DFT results

| crystal | theory | remark | 0 K thermochemical limit for the reaction [eV] |
|---|---|---|---|
| the gas-phase ion-pair formation e⁻ + BCl(OEt) → BCl⁻ + OEt⁺ (rearranged) + e⁻ | ωB97M-V//ωB97X-D3(BJ) | not checked against measurements | 10.40 |